Computed values

rhombohedral barium titanate (-1.6% strain applied along the [0001] axis) was studied in GLLB-SC, where its theoretical minimum direct band gap equals 4.408 eV. Experiment gives unstrained BaTiO3 (P4mm) a smallest direct gap of 3.05 eV (298 K, optical absorption).
Within SCAN, Sn2GePb (P3m1) (-3% strain applied along the [0001] axis) (remark: doubtful) is found to have an energy relative to the unstrained structure of 7.256 meV/atom.
Within PET-OMat-S (machine-learned potential), CuCoNi2 (R-3m) is found to have a single-crystal elastic constant C44 of 67.19 GPa, a Poisson's ratio ν_H in the Hill approximation of 0.304, a v_L (polycrystal) of 5.663 km s⁻¹, a polycrystalline transverse sound velocity of 3.004 km s⁻¹ and a Debye temperature from elastic wave velocities of 449.2 K.
Within GGA-PBE, BaSrTiRuO6 (P4mm) (-1.5% equibiaxial strain in (110)) (remark: doubtful) is found to have a magnetic moment of 0.04 μ_B/atom.
rock-salt ScS (Fm-3m) was studied in LDA, where its DOS within ~0.2 eV of E_F equals 0.492 states/eV per atom and its average Fermi velocity equals 7.656 10⁵ m/s.
Within GGA-PBE, Pb3Si2C3 (Amm2) is found to have a softest optical mode frequency at q = 0 (negative if unstable) of -109.3 cm-1.
PbSrSn2O6 (P4/mmm) was studied in LDA (remark: without LO-TO splitting), where its top zone-centre optical mode equals 765 cm-1.
TaW2MoP4 (Cm) (-0.8% biaxial strain in the (001) plane) was studied in GGA-PBEsol, where its a-axis length equals 13.93 Å, its b lattice parameter equals 3.195 Å, its c-axis length equals 5.628 Å, its ρ equals 11.09 g/cm^3, its average nearest-neighbour interatomic distance equals 2.435 Å and its minimum first-shell distance around W equals 2.435 Å.